1. tetragonal ordered GaAs$_{0.8}$Sb$_{0.2}$ in I$\bar{4}$, (1 0 0) facet, t$_{film}$ = 13.6 Å: sX-LDA CBM depth below vacuum 3.78 eV
2. orthorhombic BeZnTe$_{2}$ in Pmc2$_{1}$, (0 1 0) facet, t$_{film}$ = 7.1 Å: HSE06 CBM depth below vacuum 2.83 eV
3. orthorhombic Na$_{5}$InO$_{4}$ in Pmmn, (0 1 0) facet, t$_{film}$ = 3.8 Å: HISS CBM depth below vacuum 2.10 eV
4. Cs$_{2}$MnBr$_{6}$, thin film exposing the (111) face, with a thickness of about 12 Å, orientation given in the ordered crystal's own axes: r²SCAN CBM depth below vacuum 5.40 eV